formula & case & functional & remark & separation between the Hf under attack and the departing O [Å] & Hf(attacked)–H(attacking, from the molecule) distance [Å] & H–H separation between the attacking and transferring atoms of the molecule [Å] & internuclear distance r from the migrating H to the leaving-group O [Å] \\
\hline
amorphous-phase HfSiO$_4$ & reaction Hf-O + H2 → Hf-H + H-O of one molecule with one Hf-O bond, at one 1.94 Å bond picked for a low transition state and for a low product, with the attacked Hf bonded to 7 O, and the leaving O to 2 Hf at an angle of 122° to the bond, with the molecule beside it, before it reacts & r2SCAN+rVV10 & a learned potential made the glass; other bonds change too & 1.96 & 2.32 & 0.76 & 2.21 \\